Computed values

r²SCAN+rVV10 predicts that Ti6CoSi2 (P-62m) has a formation energy per atom of -0.55 eV per atom.
r2SCAN meta-GGA predicts that Rb<sub>2</sub>Si<sub>3</sub>O<sub>7</sub> (P6<sub>3</sub>/mmc) has a theoretical density of 3.98 g/cc, an E<sub>hull</sub> (compound itself excluded from the hull) of 233 meV per atom and a cohesive energy per atom of 5.50 eV per atom.
r2SCAN meta-GGA gives Bi<sub>2</sub>MgO<sub>6</sub> (Pbcn) a formation energy per atom of -1.33 eV per atom.
r2SCAN meta-GGA gives the (01-12) surface of Zr8Ru2N5 (P-3m1) a workfunction of 3.37 eV.